{"formula": "PbTiO3", "sg": "Amm2", "case": "(111) surface", "xc": "r2SCAN meta-GGA", "surface energy γ [J m-2]": 0.93}
{"formula": "chalcopyrite MgGeAs2", "case": "(100) facet", "xc": "r²SCAN+rVV10", "surface energy γ [J m-2]": 0.90}